| Crystal | Space group | Method | Remark | top zone-centre optical mode [cm^-1] |
|---|---|---|---|---|
| Mg₂PtSn | Cmc2₁, No. 36 | MACE-MPA-0 (machine-learned potential) | without LO-TO splitting | 249 |